Computed values

Compound & Case & Functional & Remark & (+1/-1) transition level below the conduction band minimum (most stable site for each charge state, hydride only for charge -1) [eV] & Defect level +1/-1 below EC (positive = below the CBM), with each charge state at its minimum-energy site [eV] \\
\hline
hydrogen interstitial (H_i) in a-In-Ga-Zn-O with In:Ga:Zn = 3:2:1 & simulation cell of 174 atoms, sample ID 8 & HISS & a learned potential made the glass; not checked against measurements & -0.30 & -0.13 \\